r2SCAN+U predicts that TlNiAtO6 [No. 149] has a Tl 6s electron count per atom (filled states) of 0.8, an occupied Tl 6s band center relative to the Fermi level of -5.89 eV, a Tl 6p electron count per atom (filled states) of 0.7, an occupied Tl 6p band center relative to the Fermi level of -3.85 eV, a Ni 3d electron count per atom (filled states) of 8.1 and an occupied Ni 3d band center relative to the Fermi level of -2.61 eV.